DFT results

Q: What does DFT-HSE06 give for YScIn2N4 (P4/mmm) (remark: doubtful)?
A: The reciprocal of the direction-averaged inverse hole effective mass is 0.554 m_e.

Task: estimate the mBEEF result for Sr2MgPbS4 (P2/m).
Answer: reciprocal of the direction-averaged inverse hole effective mass 0.623 m_e

Task: estimate the HSEsol result for Sr2YFeO6 (Fm-3m) (remark: not the ground state; doubtful).
Answer: reciprocal of the direction-averaged inverse hole effective mass 1.255 m_e

Q: What does SCAN give for Mg4S2SeTe (P4mm)?
A: The reciprocal of the direction-averaged inverse hole effective mass is 0.444 m_e.

Task: estimate the mTASK result for SnGeSTe (R3m).
Answer: reciprocal of the direction-averaged inverse hole effective mass 0.067 m_e

Q: What does r2SCAN-L give for Pb2SnS2Te (P-3m1) (remark: doubtful)?
A: The reciprocal of the direction-averaged inverse hole effective mass is 0.126 m_e.

Q: What does rev-vdW-DF2 give for B3N2P (I-4m2) (remark: doubtful)?
A: The reciprocal of the direction-averaged inverse hole effective mass is 0.297 m_e.

Task: estimate the DFT-PBEsol result for LuAsS2 (Cm).
Answer: reciprocal of the direction-averaged inverse hole effective mass 0.913 m_e, Hill-averaged shear modulus G_H 15.74 GPa, Hill-averaged Young's modulus 41.27 GPa, ν (Hill average) 0.311 and longitudinal acoustic velocity (polycrystalline average) 3.303 km/s

Q: What does DFT-r2SCAN give for ZnAlAsS (R3m)?
A: The reciprocal of the direction-averaged inverse hole effective mass is 0.305 m_e.

Task: estimate the DFT-r2SCAN result for BaSrTaNbO7 (P1).
Answer: reciprocal of the direction-averaged inverse hole effective mass 2.949 m_e, maximum phonon frequency at Γ (simulation cell) 886.9 cm-1 and mixing enthalpy with respect to Cm Sr2TaNbO7 and Cm Ba2TaNbO7 12.79 meV/atom

Q: What does HSE06+D3(BJ) give for InS3 (P1)?
A: The reciprocal of the direction-averaged inverse hole effective mass is 1.679 m_e, the Hill-averaged shear modulus G_H is 9.50 GPa, the Hill-averaged Young's modulus is 24.99 GPa, the maximum phonon frequency at Γ (simulation cell) is 486.5 cm-1 and the ν (Hill average) is 0.315.

Q: What does DFT-r2SCAN give for ZnInGaTe2Se2 (C2)?
A: The reciprocal of the direction-averaged inverse hole effective mass is 0.244 m_e, the maximum phonon frequency at Γ (simulation cell) is 224.4 cm-1 and the mixing enthalpy with respect to C2 ZnIn2Te2Se2 and C2 ZnGa2Te2Se2 is 8.334 meV/atom.

Q: What does SCAN+rVV10 give for CsRbLiSb (P21/m) (remark: doubtful)?
A: The reciprocal of the direction-averaged inverse hole effective mass is 2.033 m_e.

Task: estimate the LAK result for ordered NaSe0.5S0.5 (P63mc).
Answer: reciprocal of the direction-averaged inverse hole effective mass 0.907 m_e and mixing enthalpy with respect to P63/mmc NaSe and P63/mmc NaS 13.29 meV/atom

Q: What does r2SCAN+D3(BJ) give for B4Se4ClF3 (Amm2)?
A: The reciprocal of the direction-averaged inverse hole effective mass is 0.797 m_e, the maximum phonon frequency at Γ (simulation cell) is 1363 cm-1 and the mixing enthalpy with respect to Amm2 BSeF and Amm2 BSeCl is 4.089 meV/atom.

Task: estimate the DFT-r2SCAN result for MgNb2O6 (C2/m).
Answer: reciprocal of the direction-averaged inverse hole effective mass 2.385 m_e

Task: estimate the DFT-PBEsol result for BiGaSeO6 (P312).
Answer: reciprocal of the direction-averaged inverse hole effective mass 0.582 m_e, Hill-averaged shear modulus G_H 67.76 GPa, Hill-averaged Young's modulus 176.9 GPa, elastic modulus C11 278.3 GPa and elastic modulus C12 132.4 GPa

Q: What does r2SCAN+SOC give for Ag3VS3Se (R3m)?
A: The reciprocal of the direction-averaged inverse hole effective mass is 0.703 m_e.

Q: What does TASK give for Ag3VSe4 (P-43m)?
A: The reciprocal of the direction-averaged inverse hole effective mass is 0.676 m_e.

Task: estimate the DFT-r2SCAN result for InGa5ScSb7 (R3m).
Answer: reciprocal of the direction-averaged inverse hole effective mass 0.170 m_e

Task: estimate the r2SCAN+D3(BJ) result for Li2SiSeS2 (Cc) (remark: doubtful).
Answer: reciprocal of the direction-averaged inverse hole effective mass 0.716 m_e

Task: estimate the DFT-r2SCAN result for Cu2In2S3O (Cm).
Answer: reciprocal of the direction-averaged inverse hole effective mass 0.994 m_e, maximum phonon frequency at Γ (simulation cell) 526.6 cm-1 and mixing enthalpy with respect to R-3m CuInO2 and R-3m CuInS2 85.54 meV/atom

Task: estimate the SCAN result for Hf3SSe5 (P31m).
Answer: reciprocal of the direction-averaged inverse hole effective mass 0.288 m_e

Q: What does DFT-PBEsol give for Ca4ZnHg3As4 (P1) (remark: doubtful: the gap is so narrow that the bands may be inverted)?
A: The reciprocal of the direction-averaged inverse hole effective mass is 0.391 m_e.